Simulation summary

We ran optB88-vdW on rev-vdW-DF2 geometries on an ordered monolayer of the phosphonic acid C6H7O3P (R-PO(OH)2 → RPO3H* + ½ H2, R = phenyl) on Ir(111) (clean surface) (areal density 5.24 nm⁻², 2-molecule supercell) (remark: this kind of calculation missed its lab check; such changes were mostly too negative; noisy by about 0.05 eV) and found that its change in work function on coating is -3.13 eV.
We ran r2SCAN+rVV10 on (001)-oriented polar orthorhombic Hf0.5Zr0.5O2 (space group Pca2_1) between short-circuited tantalum-terminated TaN(111) electrodes (8 cation planes thick, ordered alloy, rock-salt TaN strained to fit the film, abrupt single-domain model, polarization counted from cubic fluorite, with 1/2 O removed and 1/2 N added for each outermost cation at its top interface) (remark: not checked against measurements; an electrode reconstructed; a band edge is near the Fermi level in r2SCAN+rVV10, so carriers may spill into the film; electrons in the film probably pin an interface's barrier) and found that its difference between the polarities in the two interfaces' mean electron barrier (polarized up minus down) is -1.04 eV.
When the splitting of adsorbed SiI3CH3 into adsorbed SiI2CH3 and one iodine adatom on the silicon-terminated (210) face of HfSi (axis lengths b < c < a) is calculated with rev-vdW-DF2 (remark: this method missed its lab check; it probably has a faster way to split; no saddle was found on the path; the top lies below the separated reactants or products), the energy of the proposed path's top relative to the gas-phase reactant is -2.44 eV.
We ran r2SCAN+rVV10 on r2SCAN geometries on decohesion between adjacent (10-10) planes in SiC (space group P6_3mc, No. 186) (6H polytype, a cut that shares one atomic plane's atoms between the two sides, with Si and C outermost on both sides) (remark: not checked against measurements; may depend on the slab's thickness) and found that its relaxed work of separation (both faces together, in the 1×1 cell) is 7.28 J/m².
When (2,4-dimethylpentadienyl)(ethylcyclopentadienyl)ruthenium adsorbed on bare RuO2(110) (coverage 0.85 per nm², intact) is calculated with r2SCAN+rVV10 (remark: partly dissociated, with a bond stretched by over 18%; the slab's magnetism is unchecked; the slab's magnetism is probably much exaggerated), the shortest bond from adsorbate Ru to surface O is 2.10 Å, the shortest bond from adsorbate C to surface O is 1.41 Å, the largest change in Ru-C bond length on adsorption is 1.134 Å, the largest change in C-C bond length on adsorption is 0.078 Å and the largest change in C-H bond length on adsorption is 0.019 Å.
When the Zn-Cd pair (ZnGa–CdGa) in alpha-GaN (net magnetization 1 μB (q = -1), 0 μB (q = -2), metastable geometry for q = -2) is calculated with HISS (remark: the pair isn't bound at some charges), the mass-weighted displacement ΔQ between the charge states (-1/-2) is 1.64 amu^½ Å and the largest displacement of an atom between the charge states (-1/-2) is 0.09 Å.
When O vacancy in amorphous In–Sn–Zn–O with a cation ratio In:Sn:Zn of 4:1:1 (averaged over 4 sites having 4 In about the O site, Fermi energy at the conduction band edge, with respect to ½O2) is calculated with HSE06 (remark: a learned potential made the glass; not checked against measurements), the formation energy (charge +2) is 2.33 eV.
We ran rev-vdW-DF2 on subsurface interstitial B under the Co/Si-terminated CoSi2(110) surface (1.2 B atoms/nm², most stable site 2.15 to 4.3 Å deep) and found that its largest displacement of a host atom is 1.11 Å and its strain energy of the host lattice is 1.83 eV.
When a Zn atom (bonded to 4 O; 1.51 Å from the defect) at an O vacancy (charge +2; the missing O was bonded to 4 Zn; nearest metals Zn at 1.5 Å, Zn at 1.9 Å, Zn at 2.8 Å, Zn at 2.9 Å and Zn at 3.0 Å) in amorphous oxide of In and Zn in the atomic ratio 1:3 is calculated with r2SCAN (remark: such values missed their lab check; a learned potential made the glass; includes a lasting rearrangement of the glass), the quadrupole coupling C_Q of ⁶⁷Zn is 27.2 MHz and the field-gradient asymmetry η is 0.32.
We ran PBEsol on Al/Mo co-doped tetragonal Hf0.5Zr0.5O2 (P42/nmc) with 12.5% Al and 6.25% Mo on the cation sites (fully relaxed, single Hf13Zr13Al4Mo2O64 SQS) (remark: not checked against measurements; the tetragonal cell is distorted, and is tetragonal only on average) and found that its shortest edge of the pseudocubic cell is 5.019 Å, its middle edge of the pseudocubic cell is 5.033 Å and its longest edge of the pseudocubic cell is 5.204 Å.
When a surface In atom (bonded to 3 As, and to N of the adsorbate; 0.4 Å below the adsorbate-free surface's top heavy atom) beside intact adsorbed SiMe3(NMe2) on clean In0.5Ga0.5As(110) (adsorbed at a surface density of 0.69 × 10¹⁴ per cm²) is calculated with HSE06 ΔSCF on r2SCAN+rVV10 geometries (remark: its lab check passed, but had no case like this; the alloy is an ordered stand-in; its calibration, in a metal, may not carry over), the core-level In 3d5/2 binding energy (from the vacuum level of the adsorbate-free surface, calibrated to one measured line) is 449.13 eV.
When aqueous germanium–hydrogen bond oxidation in the GeH(SiH3)2–H cluster model of SiGe with H2SO5 as the oxidant (extra explicit H2O: 3, etchant: 1 M and preassociated, oxidation: single-step) is calculated with PBE0-D3(BJ)/SMD//B3LYP-D4 (remark: this method missed its lab check), the Gibbs energy of the reactant complex relative to the separated reactants (25 °C) is 34.5 kJ/mol, the Gibbs energy of the transition state relative to the separated reactants (Ge-O forms, H-O forms, Ge-H breaks, O-O breaks and H transfer, 25 °C) is 100.1 kJ/mol and the Gibbs energy of the product complex relative to the separated reactants (25 °C) is -351.9 kJ/mol.
We ran HSE06 on r2SCAN+rVV10 geometries on vacancy-compensated Y-doped Pca2₁ Hf0.5Zr0.5O2, Y on 12.5% of cation sites and vacancies on 3.12% of O sites (ε = -2% (biaxial), (001) film, Hf14Zr14Y4O62 SQS supercell, uniform P reversal, oxygen moving across the cation planes via a Pbcm structure) (remark: not checked against measurements) and found that its switching barrier is 169.9 meV per formula unit.
When C on O's site near the interface of amorphous SiO2 on amorphous InGaZnO4 (2.2 Å into the amorphous InGaZnO4 from interface 2) is calculated with TASK (remark: one site in one model; a metastable level in HSE06; the glass itself may hold the carrier; includes a wider rearrangement of the stack; an unsure charge correction; the same calculation in HSE06 missed its lab check), the transition level above valence band of amorphous InGaZnO4 (+3/+2) is 0.35 eV.
When the gas-phase dissociation WCl5(NMe3) → WCl4(NMe3) + Cl is calculated with ωB97M-V//ωB97X-D3(BJ) (remark: not checked against measurements), the bond dissociation energy at 0 K is 2.37 eV.
When the Y-F pair (YZr–FO) in monoclinic ZrO2 (space group P2_1/c, No. 14) (most favourable atomic arrangement for each defect charge) is calculated with HSEsol (remark: not checked against measurements), the relaxation volume (charge +1, Fermi level at the valence band top) is 4.4 Å³ and the relaxation volume (charge +1, Fermi level at the conduction band bottom) is 5.5 Å³.